We ran RPBE on a Ga dangling bond with two As and one O back-bond near the Al₂O₃/Ga-terminated GaAs(001) interface (0.5 Å into the GaAs from interface 2, the lower cation-terminated (001) face of GaAs against Al2O3, total charge 0, reaction: Ga• + HF → Ga-F + H) (remark: one path at one site in one model; the released atom ends up bonded, not free; not checked against measurements) and found that its E_IS − E(DB⁰) − E(HF, gas) is 0.64 eV, its saddle-point energy relative to the neutral dangling bond and HF at infinite separation is 0.73 eV and its reaction energy from isolated reactants to isolated products is 0.87 eV.
We ran RPBE on a Si dangling bond (backed by three Si, a centre of the Pb family) near the interface of Si2N2O on Si(001) (0.8 Å into the Si from interface 1, total charge 0, reaction: Si• + HF → Si-F + H) (remark: one path at one site in one model; the released atom ends up bonded, not free; an end point may not be fully relaxed; the path dips below its start; not checked against measurements) and found that its E_IS − E(DB⁰) − E(HF, gas) is 0.79 eV.
We ran r²SCAN on a near-interface dangling-bond defect on a C atom bonded to three Si atoms, in SiO₂ on the polar (0001)/(000-1) surfaces of 4H-SiC (0.8 Å into the 4H-SiC from interface 2, the C face, (000-1), of 4H-SiC against SiO2, total charge 0, reaction: C• + HF → C-F + H) (remark: one path at one site in one model; not checked against measurements) and found that its E_IS − E(DB⁰) − E(HF, gas) is 0.07 eV, its saddle-point energy relative to the neutral dangling bond and HF at infinite separation is 2.78 eV, its final-state energy relative to the isolated neutral dangling bond and gas-phase HF is 2.05 eV and its reaction energy from isolated reactants to isolated products is 2.11 eV.
We ran HSE06 on an unsaturated bond on a Ga atom bonded to three N atoms, close to the interface of SiO₂ on the polar faces of Al₀.₂₅Ga₀.₇₅N (0.6 Å into the Al0.25Ga0.75N from interface 1, the metal face, (0001), of Al0.25Ga0.75N against SiO2, total charge 0, reaction: among the atoms of Ga• + HF, a step that breaks O-H and forms O-H) (remark: one path at one site in one model; the reactants have a lower arrangement; not checked against measurements) and found that its E_IS − E(DB⁰) − E(HF, gas) is -0.83 eV.
When a dangling bond on a Si atom back-bonded to three Si, near the interface between SiO₂ and Si-strained Si₀.₇₅Ge₀.₂₅(001) (0.8 Å into the Si0.75Ge0.25 from interface 2, total charge 0, reaction: Si• + HF → Si-F + H) is calculated with HISS (remark: one path at one site in one model; the released atom ends up bonded, not free; not checked against measurements), the E_IS − E(DB⁰) − E(HF, gas) is 0.00 eV, the saddle-point energy relative to the neutral dangling bond and HF at infinite separation is 1.26 eV and the reaction energy from isolated reactants to isolated products is 0.34 eV.
When a Si dangling bond (backed by two Si and one O) near the interface of SiO2 on Si(001) (1.2 Å into the Si from interface 1, total charge 0, reaction: Si• + HF → Si-F + H) is calculated with HSE06 (remark: one path at one site in one model; the released atom ends up bonded, not free; not checked against measurements), the E_IS − E(DB⁰) − E(HF, gas) is -0.18 eV, the saddle-point energy relative to the neutral dangling bond and HF at infinite separation is 0.73 eV, the final-state energy relative to the isolated neutral dangling bond and gas-phase HF is -1.14 eV and the reaction energy from isolated reactants to isolated products is -0.25 eV.
When a near-interface Si dangling-bond defect (two Ge neighbors, one Si neighbor) in HfO₂/SiO₂/strained Si₀.₇₅Ge₀.₂₅(001) (lattice-matched in plane to Si) (0.6 Å into the Si0.75Ge0.25 from interface 4, the lower (001) face of Si0.75Ge0.25 against SiO2, total charge 0, reaction: Si• + HF → Si-F + H) is calculated with r2SCAN+rVV10 (remark: one path at one site in one model; the released atom ends up bonded, not free; not checked against measurements), the E_IS − E(DB⁰) − E(HF, gas) is -0.37 eV, the final-state energy relative to the isolated neutral dangling bond and gas-phase HF is -0.47 eV and the reaction energy from isolated reactants to isolated products is 0.39 eV.
When a germanium dangling bond with two Si back-bonds and one Ge back-bond near the SiO₂/Si₀.₅Ge₀.₅(001) interface, Si₀.₅Ge₀.₅ relaxed (0.9 Å into the Si0.5Ge0.5 from interface 1, total charge 0, reaction: Ge• + HF → Ge-F + H) is calculated with LC-ωPBE (remark: one path at one site in one model; the released atom ends up bonded, not free; not checked against measurements), the E_IS − E(DB⁰) − E(HF, gas) is -0.08 eV, the saddle-point energy relative to the neutral dangling bond and HF at infinite separation is 1.54 eV and the reaction energy from isolated reactants to isolated products is 0.91 eV.
We ran RPBE on an unsaturated bond on a Si atom bonded to three N atoms, close to the interface of Si₃N₄ on the polar faces of Al₀.₂₅Ga₀.₇₅N (5.1 Å into the amorphous Si3N4 from interface 2, the N face, (000-1), of Al0.25Ga0.75N against Si3N4, total charge 0, reaction: Si• + HF → Si-F + H) (remark: one path at one site in one model; the start was held apart, and is no minimum; the path dips below its start; not checked against measurements) and found that its E_IS − E(DB⁰) − E(HF, gas) is 0.39 eV.
We ran LC-ωPBE on an As dangling bond (back-bonds to one As, one Ga and one In) near Al₂O₃ on In₀.₅Ga₀.₅As(001) with an As-terminated surface (1.4 Å into the In0.5Ga0.5As from interface 2, the lower As-terminated (001) face of In0.5Ga0.5As against Al2O3, total charge 0, reaction: among the atoms of As• + HF, a step that breaks As-H and forms As-H) (remark: one path at one site in one model; the dangling bond's spin starts on another atom; not checked against measurements) and found that its E_IS − E(DB⁰) − E(HF, gas) is -1.70 eV and its reaction energy from isolated reactants to isolated products is 1.87 eV.